r2SCAN run on MgTiCu4Al2 (space group P4/mmm) finished: small-sphere absorption in water over the 400–700 nm range = 13 μm²/μm³, small-sphere absorption in water over the 700–1350 nm range = 5.0 μm²/μm³
r2SCAN run on BiCo5Sc12 (space group Immm) finished: magnetic moment = 0.00 μB per atom